Computed values

| formula | space group | case | theory | remark | result |
|---|---|---|---|---|---|
| rutile zinc(II) fluoride | - | interstitial hydrogen (H_i) | HSE | - | E(+1/−1) - E_VBM 5.24 eV; E_CBM - E(+1/−1) 0.92 eV |
| m-hafnium(IV) oxide | - | carbon–fluorine defect pair (C_O–F_O) | HSE | - | complex binding energy (> 0 is attractive) for Fermi energy at mid-gap 0.33 eV; complex binding energy (> 0 is attractive) for Fermi energy at the conduction band edge 0.55 eV; complex binding energy (> 0 is attractive) for neutral defects 2.99 eV |
| beta-tungsten oxide (W10O29) | - | - | r2SCAN+U | - | magnetic moment 0.0 μ_B/atom |
| Cd2P6O17 | P21/c | hole trapped by its own lattice distortion | r²SCAN | By its imaginary polar vibration the perfect crystal would distort at 0 K, and these numbers are for the undistorted form | polaron stabilization energy 1.11 eV; trap level above the valence band edge 2.78 eV; lattice distortion energy 1.67 eV; hopping energy barrier E_hop 0.47 eV |
| Ta0.5Ho0.5B2 | P6/mmm | substitutionally disordered alloy | r²SCAN | - | ΔHf -0.8 eV atom⁻¹ |
| CsErCdTe3 | Cmcm | vacancy on the cadmium sublattice (V_Cd) | r2SCAN+rVV10 with HSE06 band edges | - | E_ZPL (electron capture, initial charge -1) 1.43 eV; relaxation energy for electron capture in charge state -1 0.55 eV; mean phonon energy ħω for electron capture at q = -1 11 meV; lower bound on the electron–phonon coupling strength (Huang–Rhys S) for electron capture at defect charge -1 51.2; classical barrier for nonradiative electron capture in the -1 charge state 0.36 eV; PL band maximum ħω_max for radiative capture of a CBM electron in charge state -1 0.88 eV |
| InP0.933N0.067 | P63mc | random alloy | r2SCAN+rVV10 | - | avg. NN spacing (In–P) 2.54 Å; avg. NN spacing (In–N) 2.24 Å |
| Mg3CdTe4 | P-43m | (110) surface, ending in Mg2Te2 over MgCdTe2, from the bulk band edges | HSE | - | VBM depth below vacuum 6.2 eV |